{"compound": "*Al(CH3)Cl2 → *Al(CH3)Cl + *Cl over Mo(111)", "method": "rev-vdW-DF2", "remark": "this method puts whole depositions too far uphill", "surface reaction energy ΔE, each adsorbate in its own cell [eV]": -0.13}